{"formula": "Au5CuSn6", "sg": "P-3m1", "case": "neutral Sn vacancy (site 1 of 3), 36-atom cell, from the pure elements", "xc": "PBEsol", "remark": "doubtful", "energy of formation [eV]": 1.4}
{"formula": "InO₇ScSi₂", "sg": "C2", "case": "neutral Si interstitial, vs. pure elements, 33 atoms/cell", "xc": "r²SCAN", "energy of formation [eV]": 3.8}
{"formula": "Pd2Zn", "sg": "Pnma", "case": "neutral Pd vacancy (site 1 of 2), 24-atom cell, Pd-rich", "xc": "PET-OMat-S (machine-learned potential)", "energy of formation [eV]": 1.3}
{"formula": "PtSTe", "sg": "P-3m1", "case": "neutral S-on-Pt antisite (next to 6 S), 24-atom cell, from the pure elements", "xc": "MACE-MPA-0 (machine-learned potential)", "remark": "doubtful: it includes the strain energy of another functional's geometry", "energy of formation [eV]": 1.7}
{"formula": "Bi₅SbTe₉", "case": "neutral Bi on the Te site (site 7 of 9) in a sheet, vs. pure elements, 30 atoms/cell", "xc": "LAK", "remark": "doubtful: it includes the strain energy of another functional's geometry", "energy of formation [eV]": 1.1}
{"formula": "Cu₄HN", "sg": "P4̄2m", "case": "neutral N vacancy defect, (001) biaxial strain ε = +1.2%, 24-atom cell, relative to the pure elements", "xc": "LDA", "remark": "doubtful: it includes the strain energy of another functional's geometry", "energy of formation [eV]": -0.9}
{"formula": "InGaAl2O6", "sg": "Cm", "case": "neutral In-on-Al antisite (6-fold site), 30-atom cell, from the pure elements", "xc": "PBE", "energy of formation [eV]": 3.3}
{"formula": "ordered W₀.₅Mo₀.₅N", "sg": "P3m1", "case": "neutral W vacancy defect (site 1 of 2), vs. pure elements, 32 atoms/cell", "xc": "r²SCAN", "remark": "doubtful: it includes the strain energy of another functional's geometry", "energy of formation [eV]": 0.3}
{"formula": "N₂NaTa", "sg": "R3̄m", "case": "neutral N vacancy defect, vs. pure elements, 28 atoms/cell", "xc": "MS2", "remark": "doubtful: it includes the strain energy of another functional's geometry", "energy of formation [eV]": 2.9}
{"formula": "ordered InP₀.₇₅Sb₀.₂₅", "sg": "P4̄3m", "case": "neutral H interstitial, vs. pure elements, 32 atoms/cell", "xc": "SevenNet-l3i5 (machine-learned potential)", "energy of formation [eV]": 0.7}
{"formula": "W4MoS10", "sg": "Cm", "case": "neutral Mo-on-S antisite (site 2 of 10), 30-atom cell, from the pure elements", "xc": "LDA", "remark": "doubtful: it includes the strain energy of another functional's geometry", "energy of formation [eV]": 6.0}
{"formula": "ordered Hf₀.₆Zr₀.₄S₂", "sg": "P3̄m1", "case": "neutral Hf vacancy defect (site 2 of 2), vs. pure elements, 45 atoms/cell", "xc": "PBE+D3(BJ)", "energy of formation [eV]": 7.3}